Within r2SCAN+rVV10, an N atom (in C2H6N; bonded to 2 C, and to 2 Mo of the surface) of the adsorbed product of the step Ta(NMe2)5 → Ta(NMe2)4* + NMe2* on bare (110)-oriented molybdenum surface (coverage 0.89 × 10¹⁴ cm⁻²) (remark: the product may have lower forms) is found to have a bond length N-C of 1.46 Å, a shortest bond length N-Mo (to the surface) of 2.20 Å, a longest bond length N-Mo (to the surface) of 2.24 Å and a height above the adsorbate-free surface's top heavy atom of 1.8 Å.